First-principles data

crystal & space group & system & theory & work function [eV] \\
\hline
CuMnSrGe₂ (101) surface & I4̄m2 & top layer a half layer of Sr, then Mn & DFT-r2SCAN & 2.80 \\
YbNaP₂S₆ (001) surface & P1̄ & top layer S (out of PS), then S and P & r2SCAN+rVV10 & 4.31 \\
SnHgCu₂TeS₃ (110) surface & Cm & top layer Hg, then Te & DFT-r2SCAN & 5.05 \\
η-carbide-type Ir₂Ti₄O (100) surface & - & top layer Ti, then 2 Ir & DFT-r2SCAN & 4.01 \\